First-principles data

crystal, system, functional, remark, wall energy (negative if stripes are preferred) [meV/Å], wall width (from the steepest gradient between rows) [Å], peak polar displacement between the walls as a share of the uniform layer's
"uncharged 180° domain wall in an SnS-type monolayer of Sn2SSe (Sn and S above, Sn and Se below)", "two domain walls in 10 unit cells, started at a row with the metal on top", DFT (LDA), "not checked against measurements; the wall may be at a saddle, and functionals differ widely", 9.17, 10.4, 0.90
"uncharged 180° domain wall in an SnS-type monolayer of Ge2SSe (Ge and S above, Ge and Se below)", "two domain walls in 10 unit cells, started at a row with the metal on top", DFT (LDA), "not checked against measurements; the wall may be at a saddle, and functionals differ widely", 46.54, 8.8, 0.96
an uncharged 180° domain wall in an SnS-type monolayer of GeTe, "started between two rows, two walls per 10 cells", r²SCAN+rVV10, "not checked against measurements; the wall may be at a saddle, and functionals differ widely", 84.59, 7.4, 0.96